compound	symmetry	theory	result
Ta$_4$FeSi$_3$	I4/mcm	DFT (r2SCAN)	magnitude of m$_s$(Fe) with SOC 2.63 μB; net μ$_{spin}$ (SOC) 2.49 μB per formula unit
CuCrTe$_4$	C2/m	r2SCAN+rVV10	magnitude of m$_s$(Cr) with SOC 3.07 μB
PuTe3	Cmcm	r2SCAN+rVV10	magnitude of m$_s$(Pu) with SOC 4.73 μB; net μ$_{spin}$ (SOC) 4.79 μB per formula unit
KFeUS$_3$	Cmcm	DFT (r2SCAN)	magnitude of m$_s$(Fe) with SOC 2.92 μB; magnitude of m$_s$(U) with SOC 1.90 μB; net μ$_{spin}$ (SOC) 1.09 μB per formula unit
Na$_2$Li$_2$CoTeO$_6$	C2	r2SCAN+U	magnitude of m$_s$(Co) with SOC 2.60 μB
InPuVCl$_6$	P$\bar{3}$1c	r2SCAN+U	magnitude of m$_s$(Pu) with SOC 4.56 μB; magnitude of m$_s$(V) with SOC 2.50 μB
TlCuCoCl5	P1	r2SCAN+U+rVV10	magnitude of m$_s$(Cu) with SOC 0.54 μB; magnitude of m$_s$(Co) with SOC 2.56 μB
Na$_3$Np$_3$ZrS$_8$	R$\bar{3}$m	DFT (r2SCAN)	magnitude of m$_s$(Np) with SOC 3.46 μB; net μ$_{spin}$ (SOC) 11.60 μB per formula unit
NaPbMnBr5	C2/c	r2SCAN+U+rVV10	magnitude of m$_s$(Mn) with SOC 4.42 μB
MnAu14Sb	Amm2	DFT (r2SCAN)	magnitude of m$_s$(Mn) with SOC 4.30 μB
CuMnAu$_2$O$_6$	C2/c	r2SCAN+U	magnitude of m$_s$(Cu) with SOC 0.80 μB; magnitude of m$_s$(Mn) with SOC 3.23 μB
MnPt$_5$Sb	P4/mmm	DFT (r2SCAN)	magnitude of m$_s$(Mn) with SOC 4.14 μB; net μ$_{spin}$ (SOC) 4.56 μB per formula unit
Tl$_3$RuBr$_6$	P2$_1$/c	r2SCAN+rVV10	magnitude of m$_s$(Ru) with SOC 0.73 μB; net μ$_{spin}$ (SOC) 0.99 μB per formula unit
HfMnGa	P63/mmc	DFT (r2SCAN)	magnitude of m$_s$(Mn) with SOC 3.50 μB
RbNiPuBr$_6$	P$\bar{3}$1c	r2SCAN+U	magnitude of m$_s$(Ni) with SOC 1.65 μB; magnitude of m$_s$(Pu) with SOC 4.64 μB
NaTl$_2$WF$_6$	C2/m	r2SCAN+U	magnitude of m$_s$(W) with SOC 1.48 μB; net μ$_{spin}$ (SOC) 2.96 μB per formula unit